PBEsol predicts that the neutral point defect Vac$_\text{Si}$ (site 7 of 7) in Si$_{7}$Ge$_{3}$Sn$_{4}$ in P1 (28-atom cell, μ$_{i}$ = μ$_{i}$(pure element)) (remark: doubtful: a label or description may not fit the structure that was computed) has a ΔE$_{f}$ of 0.54 eV.
SevenNet-0 (machine-learned potential) gives the neutral point defect Vac$_\text{Ge}$ in Hf$_{2}$SnGeO$_{8}$ in Pmmm (48-atom cell, μ$_{i}$ = μ$_{i}$(pure element)) a ΔE$_{f}$ of 9.29 eV.
HSE06 gives a neutral Ni vacancy in Hf2ZrNi4Si4 in C2/m (33-atom cell, from the pure elements) (remark: doubtful: it includes the strain energy of another functional's geometry) a ΔE$_{f}$ of 2.29 eV.
r2SCAN+SOC predicts that the neutral point defect H$_\text{i}$ in HfIrCu$_{4}$ in F$\bar{4}$3m (24-atom cell, μ$_{i}$ = μ$_{i}$(pure element)) (remark: doubtful: it includes the strain energy of another functional's geometry) has a ΔE$_{f}$ of 0.04 eV.
PBEsol gives the neutral point defect Mo$_\text{Ti}$ (site 3 of 4) in Ti$_{2}$MoC$_{2}$Si in P3m1 (48-atom cell, μ$_{i}$ = μ$_{i}$(pure element)) a ΔE$_{f}$ of 1.63 eV.
vdW-DF2 predicts that the neutral point defect Vac$_\text{S}$ (site 1 of 8) in a sheet of HfZr$_{2}$TiS$_{8}$ (36-atom cell, μ$_{i}$ = μ$_{i}$(pure element)) (remark: doubtful: it includes the strain energy of another functional's geometry) has a ΔE$_{f}$ of 2.76 eV.
r2SCAN predicts that the neutral point defect As$_\text{Pd}$ (12-fold site) in MgPd$_{7}$As$_{2}$Te$_{2}$ in I4/mmm (24-atom cell, μ$_{i}$ = μ$_{i}$(pure element)) has a ΔE$_{f}$ of 0.42 eV.
HSE06 predicts that the neutral point defect Sr$_\text{Zn}$ (4-fold site) in Sr$_{2}$Zn$_{3}$Ga$_{4}$Ge in P$\bar{4}$m2 (30-atom cell, μ$_{i}$ = μ$_{i}$(pure element)) (remark: doubtful: it includes the strain energy of another functional's geometry) has a ΔE$_{f}$ of 1.37 eV.
MS1 predicts that the neutral point defect Al$_\text{Ti}$ (site 2 of 2) in Ti$_{4}$GaAlN$_{2}$ in P$\bar{6}$m2 (32-atom cell, μ$_{i}$ = μ$_{i}$(pure element)) (remark: doubtful: it includes the strain energy of another functional's geometry) has a ΔE$_{f}$ of 1.90 eV.
SOGGA11 gives a neutral Au vacancy (site 3 of 5) in Au12Ag3Cu in P4/mmm (32-atom cell, from the pure elements) (remark: doubtful: it includes the strain energy of another functional's geometry) a ΔE$_{f}$ of 0.75 eV.
PET-OMAD-S (machine-learned potential) predicts that a neutral Hg vacancy (next to 4 Se) in Cd2Hg2SSe3 in Pm (32-atom cell, from the pure elements) has a ΔE$_{f}$ of 2.16 eV.
SevenNet-l3i5+D3(BJ) (machine-learned potential) predicts that the neutral point defect Vac$_\text{In}$ (site 4 of 4) in In$_{4}$GaAl$_{3}$N$_{8}$ in Cm (32-atom cell, μ$_{i}$ = μ$_{i}$(pure element)) has a ΔE$_{f}$ of 6.05 eV.
PET-OMat-S (machine-learned potential) predicts that the neutral point defect Vac$_\text{Pt}$ in FePtPd$_{2}$ in P4/mmm (32-atom cell, μ$_{i}$ = μ$_{i}$(pure element)) has a ΔE$_{f}$ of 1.67 eV.
r2SCAN+D3(BJ) gives the neutral point defect Vac$_\text{Bi}$ (8-fold site) in Ba$_{4}$Bi$_{2}$O in P2$_{1}$/m (28-atom cell, μ$_{i}$ = μ$_{i}$(pure element)) a ΔE$_{f}$ of 3.56 eV.
MACE-MPA-0 (machine-learned potential) gives the neutral point defect Cr$_\text{Cu}$ in Cu$_{2}$Cr$_{3}$AsS$_{8}$ in R$\bar{3}$m (28-atom cell, μ$_{i}$ = μ$_{i}$(pure element)) a ΔE$_{f}$ of -0.09 eV.
AM05 predicts that the neutral point defect Vac$_\text{Ca}$ in Ca$_{2}$LuSbO$_{6}$ in R$\bar{3}$ (40-atom cell, μ$_{i}$ = μ$_{i}$(pure element)) (remark: doubtful: it includes the strain energy of another functional's geometry) has a ΔE$_{f}$ of 8.83 eV.
HSE06 gives the neutral point defect Vac$_\text{Cd}$ (next to 2 S and 2 Se) in Pb$_{2}$Cd$_{2}$SSe$_{3}$ in P1 (32-atom cell, μ$_{i}$ = μ$_{i}$(pure element)) a ΔE$_{f}$ of 3.23 eV.
optB88-vdW gives a neutral Y vacancy (next to 2 Se and 4 Si) in Y2SiSe in P4/mmm (32-atom cell, from the pure elements) (remark: doubtful: it includes the strain energy of another functional's geometry) a ΔE$_{f}$ of 4.82 eV.
HSE06 predicts that a neutral Sc interstitial in Sc12GaAl3 in P4/mmm (32-atom cell, from the pure elements) (remark: doubtful: it includes the strain energy of another functional's geometry) has a ΔE$_{f}$ of 3.62 eV.
optPBE-vdW gives the neutral point defect Vac$_\text{S}$ in MnS$_{2}$O$_{6}$F$_{2}$ in P$\bar{3}$ (33-atom cell, μ$_{i}$ = μ$_{i}$(pure element)) (remark: doubtful: it includes the strain energy of another functional's geometry) a ΔE$_{f}$ of 7.77 eV.
LDA gives the neutral point defect In$_\text{Sb}$ in In$_{3}$SbSe$_{2}$ in I4/mmm (30-atom cell, μ$_{i}$ = μ$_{i}$(pure element)) (remark: doubtful: it includes the strain energy of another functional's geometry) a ΔE$_{f}$ of 0.40 eV.
PBEsol predicts that the neutral point defect Vac$_\text{Al}$ (site 3 of 7) in Al$_{7}$P$_{3}$As$_{3}$Sb in Imm2 (28-atom cell, μ$_{i}$ = μ$_{i}$(pure element)) (remark: doubtful: the cell, or its vacuum, may be too small for this result) has a ΔE$_{f}$ of 3.41 eV.
HSE06 predicts that a neutral Nb-on-Mo antisite in Nb2MoSi2 in P4/mbm (30-atom cell, from the pure elements) (remark: doubtful: it includes the strain energy of another functional's geometry) has a ΔE$_{f}$ of -0.65 eV.
SG4 predicts that the neutral point defect Vac$_\text{Se}$ (site 1 of 2) in CaMg$_{5}$Se$_{6}$ in C2/m (36-atom cell, μ$_{i}$ = μ$_{i}$(pure element)) (remark: doubtful: it includes the strain energy of another functional's geometry) has a ΔE$_{f}$ of 3.96 eV.
PET-OMat-S (machine-learned potential) gives a neutral Al vacancy (site 2 of 3) in PtNi5Al6 in P4/mmm (48-atom cell, from the pure elements) a ΔE$_{f}$ of 1.79 eV.
MACE-MPA-0 (machine-learned potential) gives the neutral point defect Pt$_\text{Co}$ (site 2 of 2) in Co$_{2}$PtNi$_{2}$Al$_{5}$ in P4mm (40-atom cell, μ$_{i}$ = μ$_{i}$(pure element)) a ΔE$_{f}$ of -0.57 eV.
r2SCAN+SOC gives a neutral Mg vacancy (next to 6 Mg and 8 Rh) in Mg2Rh3Si in Cmmm (36-atom cell, from the pure elements) (remark: doubtful: it includes the strain energy of another functional's geometry) a ΔE$_{f}$ of 3.38 eV.
r2SCAN predicts that the neutral point defect C$_\text{i}$ in Nb$_{13}$Au$_{3}$ in Pmmm (Nb-rich environment, 32 atoms per supercell) (remark: doubtful) has a ΔE$_{f}$ of 0.49 eV.
PBEsol predicts that a neutral Al vacancy (next to 1 P and 3 Sb) in InAl3P3Sb in R3m (32-atom cell, from the pure elements) (remark: doubtful) has a ΔE$_{f}$ of 2.02 eV.
HSE06 predicts that the neutral point defect Vac$_\text{O}$ (site 1 of 3) in Ti$_{2}$N$_{2}$O in P1 (30-atom cell, μ$_{i}$ = μ$_{i}$(pure element)) (remark: doubtful: it includes the strain energy of another functional's geometry) has a ΔE$_{f}$ of 4.63 eV.
MACE-MPA-0+D3(BJ) (machine-learned potential) gives a neutral hafnium vacancy defect (site 4 of 4) in Hf₄SSeTe₆ in No. 6 (relative to the pure elements, supercell of 24 atoms) a ΔE$_{f}$ of 3.78 eV.
optPBE-vdW predicts that a neutral Ag interstitial in Ca5Ag in C2/m (36-atom cell, Ag-rich) (remark: doubtful: it includes the strain energy of another functional's geometry) has a ΔE$_{f}$ of -0.56 eV.